A Fe substitutional on Ga next to an As substitutional on N (Fe_Ga–As_N) in hexagonal gallium nitride (charge +1, spin 2, about C3v symmetry, nucleus: N with 4 Ga at 1.97 to 2.00 Å, 2.66 Å from the atom with the most spin) was studied in r2SCAN on HSE06 geometries (remark: may be spin-contaminated), where its ¹⁴N nuclear quadrupole coupling constant equals 0.29 MHz and its Voronoi spin population of the atom equals 0.018 electrons.

An O substitutional on N next to a Mg substitutional on B (O_N–Mg_B) in h-boron nitride [P63/mmc] (at the measured lattice, charge +1, spin 1/2, about Cs symmetry, nucleus: N with 2 B at 1.42 to 1.43 Å and 1 Mg at 1.95 Å, with the most spin, mean of 2 alike) was studied in r2SCAN on HSE06 geometries, where its ¹⁴N nuclear quadrupole coupling constant equals 1.89 MHz and its Voronoi spin population of the atom equals 0.392 electrons.

Sc on Al's site next to interstitial N in wurtzite AlN [P63mc] (charge +2, spin 1/2, about Cs symmetry, nucleus: N with 3 Al at 1.86 to 1.91 Å and 1 Sc at 2.02 Å, 2.8 Å from the atom with the most spin, mean of 2 alike) was studied in r2SCAN on HSE06 geometries, where its ¹⁴N nuclear quadrupole coupling constant equals -1.01 MHz and its Voronoi spin population of the atom equals 0.018 electrons.

A Ti substitutional on Si next to a Mg substitutional on Si (Ti_Si–Mg_Si) in beta-silicon nitride (charge -1, spin 1/2, about C1 symmetry, nucleus: N with 2 Si at 1.74 Å and 1 Mg at 2.02 Å, with the most spin) was studied in r2SCAN on HSE06 geometries, where its ¹⁴N nuclear quadrupole coupling constant equals 4.48 MHz and its Voronoi spin population of the atom equals 0.686 electrons.